Computed values

[r2SCAN+U] SmCuO3 (space group Pnma): shear modulus G = 62 GPa, Young's modulus (Y) = 160 GPa
[DFT-r2SCAN] tetragonal niobium technetium germanide (Nb5TcGe4) (space group P4/m, No. 83): shear modulus G = 103 GPa, Young's modulus (Y) = 262 GPa
[r2SCAN+rVV10] tetragonal lanthanum thorium telluride (LaTh3Te4) (space group P4/mmm, No. 123): shear modulus G = 53 GPa, Young's modulus (Y) = 130 GPa
[r2SCAN+rVV10] orthorhombic strontium zinc antimonide (SrZn2Sb2) (space group Pnma, No. 62): shear modulus G = 22 GPa, Young's modulus (Y) = 56 GPa